formula, symmetry, case, functional, E_vac − E_VBM [eV]
ordered Sc0.25Al0.75N, "Cm, #8", "(0 1 0) surface plane, 6.5 Å film", DFT-PBE, 5.02
TiSnS4, -, sheet, RPBE, 6.37